Simulation summary

We ran DFT-PBE on GeSc<sub>2</sub>Se<sub>2</sub>Te<sub>2</sub> (I-4m2, tetragonal) and found that its directionally averaged hole effective mass (harmonic mean) is 0.262 m0. When ZnMgSiO<sub>4</sub> (C2/m, monoclinic) is calculated with GLLB-SC (remark: doubtful), the directionally averaged hole effective mass (harmonic mean) is 3.982 m0. When ordered In<sub>0.5</sub>Al<sub>0.5</sub>N (P-6m2, hexagonal) (under an applied pressure of 16 GPa) is calculated with DFT-PBE, the directionally averaged hole effective mass (harmonic mean) is 0.598 m0. We ran DFT-PBEsol on ordered Cs<sub>0.5</sub>Li<sub>0.5</sub>Ta<sub>0.5</sub>Nb<sub>0.5</sub>O<sub>3</sub> (R3m, rhombohedral) and found that its directionally averaged hole effective mass (harmonic mean) is 1.663 m0. We ran PBE+D3(BJ) on MgSiO<sub>3</sub> (R32, rhombohedral) (remark: doubtful) and found that its directionally averaged hole effective mass (harmonic mean) is 2.674 m0. When NbAlO<sub>4</sub> (Imm2, orthorhombic) ((001) biaxial strain, ε<sub>∥</sub> = +3%, ε<sub>⊥</sub> = 0) is calculated with DFT (LDA) (remark: doubtful), the directionally averaged hole effective mass (harmonic mean) is 1.711 m0. We ran DFT-PBE on Te2MoO9 (Cmmm) (remark: doubtful: the gap is so narrow that the bands may be inverted) and found that its directionally averaged hole effective mass (harmonic mean) is 1.604 m0. We ran DFT-PBEsol on ordered Sn<sub>0.25</sub>Si<sub>0.75</sub>O<sub>2</sub> (Fmm2, orthorhombic) (remark: doubtful) and found that its directionally averaged hole effective mass (harmonic mean) is 1.980 m0. We ran DFT-r2SCAN on SnHfO<sub>4</sub> (I4<sub>1</sub>/a, tetragonal) (under an applied pressure of 4 GPa) (remark: doubtful) and found that its directionally averaged hole effective mass (harmonic mean) is 2.083 m0. We ran r2SCAN+rVV10 on ordered W<sub>0.25</sub>Mo<sub>0.75</sub>S<sub>0.75</sub>Te<sub>1.25</sub> (Cm, monoclinic) (sheared by +3.6% between the [010] and [001] axes) and found that its directionally averaged hole effective mass (harmonic mean) is 1.894 m0, its E<sub>strain</sub> is 5.730 meV per atom and its τ is 2.225 GPa. We ran DFT-r2SCAN on SnTiBa<sub>2</sub>O<sub>6</sub> (Amm2, orthorhombic) (remark: doubtful) and found that its directionally averaged hole effective mass (harmonic mean) is 1.168 m0. When Ba2ZrPbO6 (Fm-3m) (+1.5% biaxial strain in the (111) plane) is calculated with DFT-r2SCAN (remark: doubtful), the directionally averaged hole effective mass (harmonic mean) is 1.340 m0. When ordered ZnS<sub>0.25</sub>Se<sub>0.5</sub>Te<sub>0.25</sub> (Ama2, orthorhombic) is calculated with GLLB-SC, the directionally averaged hole effective mass (harmonic mean) is 0.277 m0. We ran DFT-PBE on AgYCs<sub>2</sub>F<sub>6</sub> (Fm-3m, cubic) (remark: doubtful) and found that its directionally averaged hole effective mass (harmonic mean) is 2.511 m0. When TaNbSb2O10 (Pm) (+1.5% biaxial strain in the (100) plane) is calculated with GLLB-SC, the directionally averaged hole effective mass (harmonic mean) is 2.474 m0. When TaMo2ReS8 (Pmm2) (+2% biaxial strain in the (010) plane, other dimensions held) is calculated with PBE+D3(BJ), the directionally averaged hole effective mass (harmonic mean) is 0.663 m0, the E<sub>strain</sub> is 11.37 meV per atom and the average in-plane stress (tensile positive) is 5.225 GPa. When ordered Ge<sub>0.25</sub>Sn<sub>0.75</sub>O<sub>2</sub> (P-4m2, tetragonal) is calculated with DFT-PBEsol, the directionally averaged hole effective mass (harmonic mean) is 2.545 m0. When ScNbO4 (P-4m2) (on the lattice of YNbO4) is calculated with DFT-PBEsol (remark: doubtful), the directionally averaged hole effective mass (harmonic mean) is 1.673 m0. We ran PBE+rVV10L on InVN2Cl2 (Cm) (remark: doubtful) and found that its directionally averaged hole effective mass (harmonic mean) is 2.530 m0. When a two-dimensional structure of ordered W<sub>0.5</sub>Mo<sub>0.5</sub>Te<sub>2</sub> (in-plane strain: +1.6%, biaxial) is calculated with DFT-r2SCAN, the directionally averaged hole effective mass (harmonic mean) is 0.463 m0, the E<sub>strain</sub> is 5.948 meV per atom and the average in-plane stress σ<sub>2D</sub> (+ tensile, − compressive) is 1.655 N/m. We ran WC on TiO<sub>2</sub> (P4<sub>2</sub>/mnm, tetragonal) (in the SnO<sub>2</sub> lattice) and found that its directionally averaged hole effective mass (harmonic mean) is 2.314 m0. When unstrained TiO2 (anatase, I41/amd) is measured, the hole mass is 0.8 m_e. When Sc<sub>3</sub>C<sub>2</sub>Cl (P-3m1, trigonal) is calculated with WC (remark: doubtful), the directionally averaged hole effective mass (harmonic mean) is 0.372 m0. We ran DFT-PBEsol on ordered Cd<sub>0.5</sub>Zn<sub>0.5</sub>S (P3m1, trigonal) (in the CdZnSe<sub>2</sub> lattice) and found that its directionally averaged hole effective mass (harmonic mean) is 0.322 m0. We ran DFT-PBEsol on BaSrTi2O6 (P4mm) (remark: doubtful) and found that its directionally averaged hole effective mass (harmonic mean) is 1.158 m0. We ran rSCAN on InAlScYN<sub>4</sub> (Cm, monoclinic) (uniaxially strained by +1.2% along [001]) and found that its directionally averaged hole effective mass (harmonic mean) is 0.712 m0. When GaScMg<sub>3</sub>O<sub>6</sub> (R3m, rhombohedral) is calculated with DFT-PBEsol, the directionally averaged hole effective mass (harmonic mean) is 1.211 m0. We ran DFT-PBE on AlSc<sub>3</sub>O<sub>6</sub> (Cm, monoclinic) (uniaxially strained by -0.8% along [010]) and found that its directionally averaged hole effective mass (harmonic mean) is 2.507 m0, its E<sub>strain</sub> is 0.693 meV per atom and its uniaxial stress σ (positive in tension) is -2.155 GPa. When ordered Sn<sub>0.25</sub>Ge<sub>0.25</sub>Si<sub>0.5</sub>O<sub>2</sub> (Pm, monoclinic) (-0.75% (001) biaxial strain) is calculated with r2SCAN+D3(BJ)-ATM, the directionally averaged hole effective mass (harmonic mean) is 1.421 m0, the E<sub>strain</sub> is 1.364 meV per atom and the average in-plane stress (tensile positive) is -3.181 GPa. When Hf2Ti3O10 (C2/m) is calculated with LAK, the directionally averaged hole effective mass (harmonic mean) is 0.756 m0. We ran optB88-vdW on TiHf<sub>2</sub>S<sub>6</sub> (P-3m1, trigonal) and found that its directionally averaged hole effective mass (harmonic mean) is 0.595 m0. We ran DFT-PBE on YGaBN<sub>3</sub> (P3m1, trigonal) and found that its directionally averaged hole effective mass (harmonic mean) is 0.606 m0. When ordered In<sub>0.125</sub>Al<sub>0.875</sub>P<sub>0.625</sub>As<sub>0.375</sub> (Cm, monoclinic) (in the InGa<sub>7</sub>P<sub>5</sub>As<sub>3</sub> lattice) is calculated with vdW-DF-C09, the directionally averaged hole effective mass (harmonic mean) is 0.301 m0.